First-principles data

Compound & Symmetry & System & Theory & Remark & Result \\
\hline
amorphous SiO2 with 4.1 OH per nm² & - & HfCl4 adsorbed on a full inhibitor layer of 1,2,4-triazole (bound by triazole + OH* → C2H2N3* + H2O; 3.4 per nm²), 1.45 nm² cell, gas at 10 Pa & transition-state theory on optB88-vdW//r2SCAN+rVV10 & not checked against measurements; one patch of a glass that a learned potential made; the slab has a lower form; with estimated vibrations & common logarithm of the fraction of sites occupied by the intact molecule at equilibrium at 250 °C, disregarding reactions 0.0 \\
Mo in place of one Ti atom 0.2 Å below the TiN(100) surface & - & - & RPBE on rescaled rev-vdW-DF2 geometries & the same calculation in rev-vdW-DF2 missed its lab check on pure metals; run without spin, though it may be magnetic & substitutional formation energy E_form (Mo supplied by solid molybdenum, Ti removed to solid titanium) 2.83 eV; impurity segregation energy, E(this site) − E(same site type 4.2 Å deep) -0.23 eV \\
HF on Si(110) whose top Si atoms each carry one H & - & adsorbed without dissociation, 0.80/nm² & CCSD(T)-corrected RPA+rSE//r2SCAN+rVV10 & not checked against measurements & E_slab+ads − E_slab − E_ads,free -0.09 eV \\
SiI2/CoSi(100) with mixed Co/Si termination & - & - & detailed balance with unit sticking on RPBE//rev-vdW-DF2 & the same calculation in rev-vdW-DF2 missed its lab check on binding energies; some starts fell apart, so it may be short-lived & lg(k_des/s⁻¹) at T = 200 °C -7.3; lg(k_des/s⁻¹) at T = 300 °C -3.0; lg(k_des/s⁻¹) at T = 400 °C -0.1 \\
the reaction Ta(CH3)3Cl2* → Ta(CH3)2Cl2* + CH3* on Al-terminated Al3Ta(110) & - & - & harmonic transition-state theory on r2SCAN+rVV10//rev-vdW-DF2 & the same calculation in rev-vdW-DF2 missed its lab check on barriers; an adsorbed state has a lower form, perhaps behind a barrier; DFT didn't follow the whole path & log₁₀ of the forward rate constant k_f (s⁻¹) at 200 °C 6.3; log₁₀ of the forward rate constant k_f (s⁻¹) at 300 °C 7.0; log₁₀ of the forward rate constant k_f (s⁻¹) at 400 °C 7.5 \\
1H-WS2 monolayer, free-standing, with one top-side S point vacancy and one K atom & - & - & rev-vdW-DF2 on r2SCAN+rVV10 geometries & the same calculation in r2SCAN+rVV10 missed its lab check & E_bind at the most favourable binding site, free-atom reference, positive when bound 2.31 eV; energy at the top of the pass-through barrier, relative to the atom far from the sheet 8.54 eV; energy at the most stable site relative to an adatom on the pristine sheet -1.13 eV; energy difference between the penetration transition state and an adatom on the pristine sheet, positive if the transition state is higher 9.72 eV \\
ZnTe & F-43m & interstitial C & r2SCAN+rVV10 with HSE06 band edges & a lower state may be missing & zero-phonon line energy E_ZPL for capture of a hole by the defect with charge -1 1.22 eV; E_rel (h⁺ capture at q = -1) 0.36 eV; mean phonon energy ħω for hole capture at q = -1 30 meV; classical barrier ΔE_b for non-radiative hole capture in the -1 charge state 0.51 eV; full width at half maximum of the emission band at 300 K for hole capture at charge -1 0.34 eV \\
surface decomposition of SiHI3* to SiI3* + H* on the Si termination of tetragonal-phase WSi2(112) & - & - & harmonic transition-state theory on optB88-vdW//rev-vdW-DF2 & the same calculation in rev-vdW-DF2 missed its lab check on barriers; a pose with a barely broken bond is lower; further bonds break past the saddle & log₁₀ of the forward rate constant k_f (s⁻¹) at 200 °C 11.2; log₁₀ of the forward rate constant k_f (s⁻¹) at 300 °C 11.6; log₁₀ of the forward rate constant k_f (s⁻¹) at 400 °C 11.8 \\